Simulation summary

formula & functional & remark & energy of the proposed path's top above the separately adsorbed reactants [eV] \\
\hline
the reaction Al(C2H5)2* + RuF5* → Al(C2H5)2F* + RuF4* on Al/Ru-terminated RuAl(110) & rev-vdW-DF2 & this method missed its lab check; a lower minimum lies just before the saddle; no saddle was found on the path; further bonds break past the saddle; the top lies below the separated reactants or products & -0.33 \\
elementary step N2H4* + F* → NH2NH* + HF* on Hf/N-terminated HfN(100) & rev-vdW-DF2 & this method missed its lab check; freeing the products takes more than this barrier; a lower minimum lies just before the saddle; probably too high; no saddle, and the path may rise further; a reactant or product has no intact minimum & 1.45 \\
the reaction PtF6* + Al* → PtF5* + AlF* on Pt(111) & optB88-vdW//rev-vdW-DF2 & the same calculation in rev-vdW-DF2 missed its lab check; a lower minimum lies just before the saddle; no saddle was found on the path; the top lies below the separated reactants or products & -0.30 \\